DFT results

Formula & Case & Method & Remark & Result \\
\hline
Mg–Se pair (neutral atoms, isolated) & lowest electronic state found, classical scattering by the repulsive part of the potential, by centre-of-mass energy & scalar-relativistic MP2 & not checked against measurements & momentum-transfer cross section (at 100 eV) 3.14 Å²; momentum-transfer cross section (at 300 eV) 1.81 Å²; momentum-transfer cross section (at 1000 eV) 0.906 Å²; momentum-transfer cross section (at 3000 eV) 0.413 Å² \\
an isolated pair of neutral He and Ag atoms & lowest electronic state found, classical scattering by the repulsive part of the potential, by centre-of-mass energy & scalar-relativistic ωB97M-V & not checked against measurements & momentum-transfer cross section (at 100 eV) 1.57 Å²; momentum-transfer cross section (at 300 eV) 0.804 Å²; momentum-transfer cross section (at 1000 eV) 0.341 Å²; momentum-transfer cross section (at 3000 eV) 0.124 Å² \\
Sc–Pd pair (neutral atoms, isolated) & lowest electronic state found, classical scattering by the repulsive part of the potential, by centre-of-mass energy & scalar-relativistic MP2 & not checked against measurements; far from CCSD(T), as second order isn't enough & momentum-transfer cross section (at 100 eV) 3.80 Å²; momentum-transfer cross section (at 300 eV) 2.42 Å²; momentum-transfer cross section (at 1000 eV) 1.36 Å²; momentum-transfer cross section (at 3000 eV) 0.689 Å² \\
F–Mg pair (neutral atoms, isolated) & lowest electronic state found, classical scattering by the repulsive part of the potential, by centre-of-mass energy & scalar-relativistic MP2 & not checked against measurements & momentum-transfer cross section (at 100 eV) 2.11 Å²; momentum-transfer cross section (at 300 eV) 1.02 Å²; momentum-transfer cross section (at 1000 eV) 0.431 Å²; momentum-transfer cross section (at 3000 eV) 0.169 Å² \\
C–Os pair (neutral atoms, isolated) & lowest electronic state found, classical scattering by the repulsive part of the potential, by centre-of-mass energy & scalar-relativistic LDA & not checked against measurements & momentum-transfer cross section (at 100 eV) 2.51 Å²; momentum-transfer cross section (at 300 eV) 1.57 Å²; momentum-transfer cross section (at 1000 eV) 0.797 Å²; momentum-transfer cross section (at 3000 eV) 0.375 Å² \\
Mg–Hf pair (neutral atoms, isolated) & lowest electronic state found, classical scattering by the repulsive part of the potential, by centre-of-mass energy & scalar-relativistic PBE0 & not checked against measurements & momentum-transfer cross section (at 100 eV) 3.83 Å²; momentum-transfer cross section (at 300 eV) 2.21 Å²; momentum-transfer cross section (at 1000 eV) 1.12 Å²; momentum-transfer cross section (at 3000 eV) 0.566 Å² \\
Fe–Te pair (neutral atoms, isolated) & lowest electronic state found, classical scattering by the repulsive part of the potential, by centre-of-mass energy & scalar-relativistic Hartree-Fock & not checked against measurements & momentum-transfer cross section (at 100 eV) 4.64 Å²; momentum-transfer cross section (at 300 eV) 2.86 Å²; momentum-transfer cross section (at 1000 eV) 1.51 Å²; momentum-transfer cross section (at 3000 eV) 0.793 Å² \\
neutral In atom interacting with a second neutral In atom in vacuum & lowest electronic state found, classical scattering by the repulsive part of the potential, by centre-of-mass energy & scalar-relativistic Hartree-Fock & not checked against measurements & momentum-transfer cross section (at 100 eV) 5.50 Å²; momentum-transfer cross section (at 300 eV) 3.60 Å²; momentum-transfer cross section (at 1000 eV) 2.00 Å²; momentum-transfer cross section (at 3000 eV) 1.09 Å² \\
Pd–Hf pair (neutral atoms, isolated) & lowest electronic state found, classical scattering by the repulsive part of the potential, by centre-of-mass energy & scalar-relativistic PBE0 & not checked against measurements & momentum-transfer cross section (at 100 eV) 4.82 Å²; momentum-transfer cross section (at 300 eV) 3.23 Å²; momentum-transfer cross section (at 1000 eV) 1.93 Å²; momentum-transfer cross section (at 3000 eV) 1.09 Å² \\
Pd–Tl pair (neutral atoms, isolated) & lowest electronic state found, classical scattering by the repulsive part of the potential, by centre-of-mass energy & scalar-relativistic LDA & not checked against measurements & momentum-transfer cross section (at 100 eV) 5.65 Å²; momentum-transfer cross section (at 300 eV) 3.71 Å²; momentum-transfer cross section (at 1000 eV) 2.14 Å²; momentum-transfer cross section (at 3000 eV) 1.21 Å² \\
Zn–Br pair (neutral atoms, isolated) & lowest electronic state found, classical scattering by the repulsive part of the potential, by centre-of-mass energy & scalar-relativistic PBE0 & not checked against measurements & momentum-transfer cross section (at 100 eV) 3.80 Å²; momentum-transfer cross section (at 300 eV) 2.38 Å²; momentum-transfer cross section (at 1000 eV) 1.35 Å²; momentum-transfer cross section (at 3000 eV) 0.693 Å² \\
an isolated pair of neutral V and Tc atoms & lowest electronic state found, classical scattering by the repulsive part of the potential, by centre-of-mass energy & scalar-relativistic ωB97M-V & not checked against measurements & momentum-transfer cross section (at 100 eV) 3.49 Å²; momentum-transfer cross section (at 300 eV) 2.32 Å²; momentum-transfer cross section (at 1000 eV) 1.34 Å²; momentum-transfer cross section (at 3000 eV) 0.688 Å² \\
Ti–Hg pair (neutral atoms, isolated) & lowest electronic state found, classical scattering by the repulsive part of the potential, by centre-of-mass energy & scalar-relativistic PBE0 & not checked against measurements & momentum-transfer cross section (at 100 eV) 4.61 Å²; momentum-transfer cross section (at 300 eV) 2.86 Å²; momentum-transfer cross section (at 1000 eV) 1.59 Å²; momentum-transfer cross section (at 3000 eV) 0.852 Å² \\
Ag–Ta pair (neutral atoms, isolated) & lowest electronic state found, classical scattering by the repulsive part of the potential, by centre-of-mass energy & scalar-relativistic MP2 & not checked against measurements & momentum-transfer cross section (at 100 eV) 5.01 Å²; momentum-transfer cross section (at 300 eV) 3.32 Å²; momentum-transfer cross section (at 1000 eV) 1.97 Å²; momentum-transfer cross section (at 3000 eV) 1.12 Å² \\
Ni–Ga pair (neutral atoms, isolated) & lowest electronic state found, classical scattering by the repulsive part of the potential, by centre-of-mass energy & scalar-relativistic CCSD(T) & not checked against measurements & momentum-transfer cross section (at 100 eV) 3.54 Å²; momentum-transfer cross section (at 300 eV) 2.24 Å² \\
S–Sn pair (neutral atoms, isolated) & lowest electronic state found, classical scattering by the repulsive part of the potential, by centre-of-mass energy & scalar-relativistic MP2 & not checked against measurements & momentum-transfer cross section (at 100 eV) 4.12 Å²; momentum-transfer cross section (at 300 eV) 2.48 Å²; momentum-transfer cross section (at 1000 eV) 1.31 Å²; momentum-transfer cross section (at 3000 eV) 0.631 Å² \\